DFT results

Formula	Case	Theory	Sn-O distance (bond to the leaving group) [Å]	Magnitude of the imaginary frequency [cm-1]
second transition state in the aqueous cleavage of the Sn-O bond of Sn(OH)3-OSn(OH)2CH3 (a cluster model of a tin-oxo resist) by HF	3 further explicit waters, etchant at 1 mol/L, a path on which the metal first binds the new group; at this point: Sn-O breaks	B3LYP-D4/C-PCM	3.238	102